[DFT-r2SCAN] Co9MgSc2 (R-3m): smallest cobalt–cobalt separation d_min = 2.40 Å, shortest Sc–Co bond length = 2.77 Å, shortest Mg–Co bond length = 2.81 Å
[DFT-r2SCAN] Pt3PdCa2 (R-3m): density of states at the Fermi level with spin-orbit coupling = 0.66 per eV per atom